GGA-PBEsol predicts that scandium niobate (C2/c, no. 15) has a shear modulus (Hill average) of 55.47 GPa, a Young's modulus (Hill average) of 149.5 GPa, a highest zone-centre vibration of the computed cell of 794.0 cm⁻¹, a Poisson's ratio (Hill average) of 0.347, a longitudinal speed of sound in a polycrystal of 6.774 km/s and a transverse speed of sound in a polycrystal of 3.275 km/s.
MACE-MPA-0 (machine-learned potential) gives Ba3OS2 (P-3m1, no. 164) a shear modulus (Hill average) of 18.92 GPa, a Young's modulus (Hill average) of 49.32 GPa, an elastic constant C11 of 63.45 GPa, an elastic constant C12 of 37.52 GPa, an elastic constant C13 of 26.55 GPa and an elastic constant C33 of 68.49 GPa.
PET-OMat-S (machine-learned potential) predicts that AgCuTlInS4 (I-4, no. 82) has a shear modulus (Hill average) of 18.47 GPa, a Young's modulus (Hill average) of 49.74 GPa, an elastic constant C11 of 68.17 GPa, an elastic constant C12 of 48.49 GPa, an elastic constant C13 of 46.51 GPa and an elastic constant C33 of 67.32 GPa.
SevenNet-0 (machine-learned potential) gives Eu2Cu2SiGe (P-6m2, no. 187) a shear modulus (Hill average) of 21.35 GPa, a Young's modulus (Hill average) of 57.69 GPa, an elastic constant C11 of 102.4 GPa, an elastic constant C12 of 64.65 GPa, an elastic constant C13 of 46.78 GPa and an elastic constant C33 of 74.70 GPa.